First-principles data

α-quartz SiO2(0001) with 9.7 geminal silanols per nm², then modified (added HCl: 4.2 per nm²), recoil ejection of HCl from the surface, kick along the outward normal to the group HCl as a whole, which has no covalent bonds to the surface and whose H lies 0.93 Å below the highest atom, 1.44 nm² cell at 0 K, one trajectory after a recoil of 0.381 eV / r²SCAN molecular dynamics (remark: may be off, as the trajectory didn't conserve energy well) / upward displacement of the HCl after 314.8 fs 3.51 Å / upward displacement of the HCl after 383.8 fs 4 Å